clean NiSi(010) surface (indexed in Pnma with b as the shortest axis), Pt atom (in C8H13Pt; bonded to 7 C, and to Si of the surface) of reacted Pt(MeCp)Me3 (split into C8H13Pt (on Si) and CH3 (on Si)), surface coverage 0.89 nm⁻² by RPBE ΔSCF on r2SCAN+rVV10 geometries (remark: not checked against measurements; the thin slab distorts; the surface is metastable, as it has a lower form; other products may be lower; less sure for a transition metal in a compound) => core-level Pt 4f7/2 binding-energy shift (relative to Pt bonded to 8 C in gaseous Pt(MeCp)Me3, after adding the adsorbate-free surface's work function) -1.09 eV